{"compound": "AuCu3-type Ga₃Sc", "method": "r2SCAN", "bulk modulus [GPa]": 83}
{"compound": "SnTi₂BaO₆", "space_group": "I4mm, #107", "method": "r2SCAN", "bulk modulus [GPa]": 64}